[PBE0-D3(BJ) on r2SCAN+rVV10 geometries] GeSe with an amorphous structure, reaction Ge-Ge + H2 → Ge-H + H-Ge of one molecule with one Ge-Ge bond, at one 2.5 Å bond picked for a low product, with the attacked Ge bonded to 3 Se and 1 Ge, and the leaving Ge to 4 Ge at angles of 82°, 107° and 112° to the bond (remark: barely checked against measurements; a learned potential made the glass; probably about 0.2 eV too low, to judge by coupled cluster on molecules): saddle-point energy (isolated molecule + pristine glass taken as zero) = 1.83 eV, ΔE‡ relative to the molecule's lowest minimum beside the bond = 1.53 eV
[rev-vdW-DF2 on r2SCAN+rVV10 geometries] hydrogen-free silicon oxycarbide glass with 9 atomic percent carbon (simulated as Si42C10O64), reaction Si-C + HCl → Si-Cl + H-C of one molecule with one Si-C bond, lowest identified by screening such bonds (remark: barely checked against measurements; the glass is a bond-switching model; probably about 0.2 eV too low, to judge by coupled cluster on molecules): saddle-point energy (isolated molecule + pristine glass taken as zero) = 1.19 eV
[r2SCAN+rVV10] non-crystalline SiOₓ of composition x = 1.5 (Si44O66 cell), reaction Si-O + NH3 → Si-NH2 + H-O of one molecule with one Si-O bond, for one representative 1.61 Å Si–O bond, attacked Si coordinated by 4 O, leaving O by 2 Si, Si–O–Si angle 165° (remark: barely checked against measurements; the glass is a bond-switching model; probably about 0.2 eV too low, to judge by coupled cluster on molecules): saddle-point energy (isolated molecule + pristine glass taken as zero) = 1.97 eV
[PBE0-D3(BJ) on r2SCAN+rVV10 geometries] organosilica glass (SiCOH) with Si:CH3 = 3:1 (model composition Si30C10O55H30), reaction Si-CH3 + CH3OH → Si-OCH3 + CH4 of one molecule with one Si-CH3 bond, single site chosen for a low-energy transition state: bond length 1.84 Å, Si under attack with 3 O and 1 C neighbors, departing C with 3 H and 1 Si neighbors and angles to the bond of 110°, 111° and 112° (remark: barely checked against measurements; the glass is a bond-switching model; probably about 0.2 eV too low, to judge by coupled cluster on molecules): saddle-point energy (isolated molecule + pristine glass taken as zero) = 1.35 eV, ΔE‡ relative to the molecule's lowest minimum beside the bond = 1.84 eV
[r2SCAN+rVV10] Ta2O5 with an amorphous structure, reaction Ta-O + H2S → Ta-SH + H-O of one molecule with one Ta-O bond, for one representative 1.9 Å Ta–O bond, attacked Ta coordinated by 6 O, leaving O by 2 Ta, Ta–O–Ta angle 141° (remark: barely checked against measurements; a learned potential made the glass; other bonds change too; probably about 0.2 eV too low, to judge by coupled cluster on molecules; the search is unsure in glasses with a metal; the attacked bond doesn't fully break): saddle-point energy (isolated molecule + pristine glass taken as zero) = 2.21 eV, ΔE‡ relative to the molecule's lowest minimum beside the bond = 0.54 eV
[r2SCAN on r2SCAN+rVV10 geometries] SnO2 with an amorphous structure, reaction Sn-O + H2O → Sn-OH + H-O of one molecule with one Sn-O bond, single site chosen for a low-energy product: bond length 1.97 Å, Sn under attack with 5 O neighbors, departing O with 2 Sn neighbors and a bond angle of 142° (remark: barely checked against measurements; a learned potential made the glass; other bonds change too; probably about 0.2 eV too low, to judge by coupled cluster on molecules; the search is unsure in glasses with a metal; the attacked bond doesn't fully break): saddle-point energy (isolated molecule + pristine glass taken as zero) = -0.13 eV, ΔE‡ relative to the molecule's lowest minimum beside the bond = 0.41 eV
[rev-vdW-DF2 on r2SCAN+rVV10 geometries] a-SiO2 (normal density, bond-switching model), reaction Si-O + HBr → Si-Br + H-O of one molecule with one Si-O bond, for one representative 1.6 Å Si–O bond, attacked Si coordinated by 4 O, leaving O by 2 Si, Si–O–Si angle 155° (remark: barely checked against measurements; the glass is a bond-switching model; probably about 0.2 eV too low, to judge by coupled cluster on molecules; the attacked bond doesn't fully break): saddle-point energy (isolated molecule + pristine glass taken as zero) = 1.91 eV, ΔE‡ relative to the molecule's lowest minimum beside the bond = 1.36 eV
[PBE0-D3(BJ) on r2SCAN+rVV10 geometries] Hf2Si2O5N2 with an amorphous structure, reaction Si-N + H2 → Si-H + H-N of one molecule with one Si-N bond, typical-bond average, N = 3 (remark: barely checked against measurements; a learned potential made the glass; probably about 0.2 eV too low, to judge by coupled cluster on molecules; the search is unsure in glasses with a metal; many such bonds gave no path; at some sites the attacked bond doesn't fully break; at some sites a higher saddle may lie on the way): saddle-point energy (isolated molecule + pristine glass taken as zero) = 2.61 eV, ΔE‡ relative to the molecule's lowest minimum beside the bond = 2.52 eV
[PBE0-D3(BJ) on r2SCAN+rVV10 geometries] WO3 with an amorphous structure, reaction W-O + H2S → W-SH + H-O of one molecule with one W-O bond, at one 1.7 Å bond picked for a low product, with the attacked W bonded to 4 O, and the leaving O to 1 W (remark: barely checked against measurements; a learned potential made the glass; its cells are open ones, with large voids; probably about 0.2 eV too low, to judge by coupled cluster on molecules; the search is unsure in glasses with a metal; the attacked bond doesn't fully break): saddle-point energy (isolated molecule + pristine glass taken as zero) = 0.49 eV
[PBE0-D3(BJ) on r2SCAN+rVV10 geometries] carbon-doped oxide (SiCOH) with one CH3 per Si (amorphous Si22C22O33H66 model), reaction Si-CH3 + H2S → Si-SH + CH4 of one molecule with one Si-CH3 bond, lowest identified by screening such bonds (remark: barely checked against measurements; the glass is a bond-switching model; probably about 0.2 eV too low, to judge by coupled cluster on molecules): saddle-point energy (isolated molecule + pristine glass taken as zero) = 1.86 eV
[rev-vdW-DF2 on r2SCAN+rVV10 geometries] amorphous TiO2, reaction Ti-O + H2S → Ti-SH + H-O of one molecule with one Ti-O bond, mean over 2 typical bonds (remark: barely checked against measurements; a learned potential made the glass; probably about 0.2 eV too low, to judge by coupled cluster on molecules; the search is unsure in glasses with a metal; many such bonds gave no path; the molecule may have easier ways to react; at some sites the attacked bond doesn't fully break; at some sites it includes a lasting rearrangement of the glass): saddle-point energy (isolated molecule + pristine glass taken as zero) = 3.55 eV
[RPBE//r2SCAN+rVV10] Si(100) 2×1 with both atoms of every dimer bearing one Cl, etch step Cl(g) → Cl (on its neighbour Si), with the surface's Si-Si parted (the first reaction of Cl• near the C-Si back bond of (*Si)2CCl2; once the site has reacted with 1 Cl2; C in place of the reacting Si atom), surface unit cell of 1.18 nm² (remark: r2SCAN+rVV10 missed its lab check on barriers; a lower path may exist; another bond may react more easily; includes the strain of a crowded layer; its electronic state is in doubt; semilocal DFT tends to lower or remove radicals' barriers; the etchant has already bound at the start; the path was followed in a higher electronic state; the saddle may be that of another motion; without the halogen atom's spin-orbit coupling): ΔE_TS (relative to the separated reactants) = 0.16 eV